DFT (r2SCAN) run on tetragonal yttrium oxychloride, temperature: 600 K finished: median free path (heat carriers) = 2.4 nm, median speed (heat carriers) = 3.2 km/s, median lifetime (heat carriers) = 0.87 ps
r2SCAN and r2SCAN+rVV10 run on Ba2GaS5Y in #36 finished: highest polar longitudinal frequency = 395 cm-1
HSE06+SOC run on lanthanum diselenide (LaSe2) in #14, electron transport finished: Seebeck coefficient at 300 K (doping 1e+18 per cm³) = -366 μV/K, Seebeck coefficient at 300 K (doping 1e+19 per cm³) = -178 μV/K, Seebeck coefficient at 300 K (doping 1e+20 per cm³) = -54 μV/K
HSE06+SOC run on pyrite-type ruthenium disulfide in #205, hole carriers finished: Seebeck coefficient at 900 K (doping 1e+18 per cm³) = 904 μV/K, Seebeck coefficient at 900 K (doping 1e+19 per cm³) = 706 μV/K, Seebeck coefficient at 900 K (doping 1e+20 per cm³) = 508 μV/K, Seebeck coefficient at 900 K (doping 1e+21 per cm³) = 309 μV/K